First-principles data

ordered Sc0.8Ga0.2N (space group C2/m, No. 12); HISS; m_e*: 0.34 m_e
Ag3AlGa2O6 (space group C2/m, No. 12); DFT-PBEsol; m_e*: 0.22 m_e
Sr6Cu2AuBi3 (space group Immm, No. 71); hybrid DFT (HSE06) (remark: doubtful); m_e*: 0.19 m_e
Be2Zn2STe3 (space group Pmm2); EV93; m_e*: 0.36 m_e